optB88-vdW predicts that the (11-20) surface of La2GaAl2Ge (space group P-6m2) (4.3 Å film) has a work function of 3.28 eV.
vdW-DF-C09 gives a (11$\bar{2}$0) slab of AgMg$_7$Pd$_2$ (space group #156) (9.2-Å-thick slab) a work function of 3.07 eV.
r²SCAN gives a (100) slab of Al$_4$CuNiRu$_2$ (space group #107) (4.0-Å-thick slab) a work function of 4.81 eV.
HSE gives the (0001) surface of Au8AgZn6 (space group R-3) (10.6 Å film) a work function of 4.59 eV.
optB88-vdW gives a (11-20) film of ScInAl (about 14 Å thick, with Mg for the outermost Al) a work function of 4.31 eV.
r²SCAN predicts that the (101) surface of TiCo5Al4 (space group P4/mmm) (8.4 Å film) (remark: doubtful) has a work function of 4.10 eV.
r2SCAN+rVV10 gives the (010) surface of Ca3Zn2Si4 (space group C2/m) (8.2 Å film) a work function of 3.59 eV.
HSE predicts that a (110) film of MgLaNiAl (about 8 Å thick (on the ordered crystal's own axes), with In for the outermost Al) has a work function of 4.05 eV.
r2SCAN+SOC gives a (110) slab of CN$_2$NbTi$_2$ (space group #107) (8.6-Å-thick slab) a work function of 3.03 eV.
HSE predicts that the (100) surface of RbAgGaF6 (space group C2) (8.6 Å film) has a work function of 7.22 eV.
GGA-PBEsol gives a (11$\bar{2}$0) slab of BaCoLa$_2$ (space group #164) (4.1-Å-thick slab) a work function of 2.62 eV.
HSE gives a (110) slab of RuTa$_5$W$_4$ (space group #123) (4.5-Å-thick slab) a work function of 4.67 eV.
HSE gives a (110) slab of Ga$_2$LaSc (space group #225) (10.0-Å-thick slab) a work function of 3.31 eV.
r²SCAN predicts that a (10$\bar{1}$0) slab of BaInPt$_2$ (space group #194) (4.0-Å-thick slab) has a work function of 2.46 eV.
GGA-PBEsol predicts that the (110) surface of Zr5Ru4Ni (space group P4/mmm) (9.1 Å film) has a work function of 4.19 eV.
GGA-PBEsol predicts that a (100) slab of CoTa$_5$ (space group #12) (14.4-Å-thick slab) has a work function of 4.12 eV.
vdW-DF2 predicts that a (101) slab of F$_2$RuY$_2$ (space group #139) (13.5-Å-thick slab) has a work function of 3.88 eV.
vdW-DF2 predicts that a (110) surface slab of AuMgSb (~11 Å thick, indexed on the ordered crystal's axes, outermost Mg replaced by Sn) (remark: doubtful) has a work function of 4.26 eV.
r²SCAN predicts that the (110) surface of Ti5NiGa4 (space group P4/mmm) (3.9 Å film) has a work function of 3.89 eV.
rVV10 gives a free-standing 2D crystal of ordered VSnS$_{2.5}$Se$_{1.5}$ (space group #8) (1-layer) (remark: doubtful) a work function of 5.76 eV.
r²SCAN gives a (001) slab of Ir$_2$Zr (space group #141) (12.3-Å-thick slab) a work function of 4.65 eV.
GGA-PBEsol gives a (001) slab of Ag$_2$Te$_3$ (space group #71) (14.9-Å-thick slab) a work function of 4.91 eV.
LDA predicts that the (110) surface of CaSc4Zn5 (space group P4/mmm) (9.5 Å film) has a work function of 3.74 eV.
LDA gives a (11$\bar{2}$0) slab of LaScSe$_2$ (space group #166) (7.9-Å-thick slab) a work function of 3.07 eV.
GAM predicts that the (10-10) surface of Ca2Ag (space group P-62m) (14.1 Å film) has a work function of 2.68 eV.
r²SCAN gives the (110) surface of Ca2ZnGa6 (space group C2/m) (20.1 Å film) a work function of 3.26 eV.
LDA gives a (11$\bar{2}$0) slab of CCrMoN (space group #156) (7.0-Å-thick slab) a work function of 4.46 eV.
r²SCAN gives the (110) surface of V5Cr4Ni (space group P4/mmm) (8.2 Å film) a work function of 4.84 eV.
HSE predicts that the (100) surface of ScNi2Ge2 (space group I4/mmm) (3.9 Å film) (remark: doubtful) has a work function of 4.42 eV.
r²SCAN predicts that a (100) slab of AsNi$_5$Zn$_2$ (space group #139) (5.4-Å-thick slab) has a work function of 4.72 eV.
GGA-PBEsol gives a (010) slab of PtRu$_6$Ta$_5$ (space group #71) (10.2-Å-thick slab) a work function of 4.27 eV.
r²SCAN gives a (110) slab of NbRu$_5$Si$_4$ (space group #123) (8.2-Å-thick slab) a work function of 4.79 eV.